Computed values

Task: estimate the r2SCAN+rVV10//PBE0-D3(BJ) result for the gas-phase reaction AlH2(iPr-amd) → AlH2(CH3) + CH3CH(CH3)NCNCH(CH3)CH3 (iPr-amd: N,N'-diisopropylacetamidinate) (remark: not checked against measurements).
Answer: reaction enthalpy at 298 K 269.8 kJ/mol

Task: estimate the ωB97M-V//ωB97X-D3(BJ) result for the homogeneous gas reaction in which MoF6 and SiH2Cl2 swap ligands to yield MoClF5 and SiH2ClF (remark: not checked against measurements).
Answer: reaction enthalpy at 298 K -10.0 kJ/mol, Gibbs energy of reaction at 100 °C and 1 bar -17.0 kJ/mol, Gibbs energy of reaction at 200 °C and 1 bar -18.8 kJ/mol, Gibbs energy of reaction at 300 °C and 1 bar -20.6 kJ/mol and Gibbs energy of reaction at 400 °C and 1 bar -22.3 kJ/mol

Q: What does ωB97M(2)//PBE0-D3(BJ) give for the gas-phase reaction MoEt4 → MoHEt3 + C2H4 (remark: not checked against measurements)?
A: The reaction enthalpy at 298 K is 127.1 kJ/mol.

Q: What does CCSD(T)//ωB97X-D3(BJ) give for CuI + N2H4 → Cu(NH2NH) + HI (gas-phase protonolysis) (remark: the same calculation in ωB97M-V missed its lab check on transition metals' reaction enthalpies)?
A: The reaction enthalpy at 298 K is 181.5 kJ/mol.